* Zn2SeTe (space group R3m, No. 160), neutral Se vacancy defect, 28-atom cell: DFT (PBEsol) mean radial displacement of the defect's first coordination shell (positive outward) -0.010 Å, largest displacement of a host atom 0.839 Å
* coesite (SiO2) (space group C2/c), neutral O vacancy (site 5 of 5), 24-atom cell: DFT (r2SCAN) mean radial displacement of the defect's first coordination shell (positive outward) -0.282 Å, largest displacement of a host atom 0.414 Å